DFT results

At the r²SCAN with HSE06 band edges level, the point defect Al_Mg in MgCN₂ (P6₃/mmc) (at the chemical potential limit most favorable to the defect) (remark: further charges may be stable) shows a formation energy with Fermi level in mid gap of 2.13 eV.
At the r2SCAN meta-GGA level, the neutral point defect V_Si in benitoite (BaTiSi₃O₉) (Si-rich limit) shows a change of net moment of 0.0 μB.
According to r²SCAN+rVV10, BaAuP (P6₃/mmc) has a nearest neighbours (Au–P) of 2.55 Å and a nearest neighbours (Ba–Au) of 3.40 Å.
According to r²SCAN+rVV10 with HSE06 band edges, the point defect Cs_Pr in Cs₃Pr₂PmS₆ (C2/m) (at the chemical potential limit most favorable to the defect) (remark: further charges may be stable) has a formation energy with Fermi level in mid gap of 1.77 eV.